{"formula": "V2RhAl2", "sg": "I4/mmm", "xc": "r2SCAN", "remark": "metallic, and in good metals electrons carry most of the heat", "bulk modulus divided by modulus of rigidity": 1.71, "longitudinal sound velocity v_L [km s⁻¹]": 7.13, "transverse acoustic velocity [km s⁻¹]": 4.09, "mean sound speed [km s⁻¹]": 4.54, "T_Debye [K]": 565, "minimum lattice thermal conductivity [W/m·K]": 1.5}
{"formula": "HfZrO4 (HZO)", "sg": "P-4m2, No. 115", "xc": "r2SCAN", "effective hole mass parallel to the ab plane [m_0]": 3.0, "hole effective mass along c [m_0]": 1.1}
{"formula": "TlPuAs2O8", "sg": "C2/m, No. 12", "xc": "r2SCAN", "distance to the convex hull [meV per atom]": 77, "crystal binding energy relative to isolated atoms [eV/atom]": 4.56, "mass density [g cm⁻³]": 5.72, "formation energy E_f calculated with spin–orbit coupling (SOC) [eV/atom]": -1.757}
{"formula": "Al2Pt4MgLa", "sg": "R-3m, No. 166", "xc": "r2SCAN", "E_form [eV/atom]": -1.09}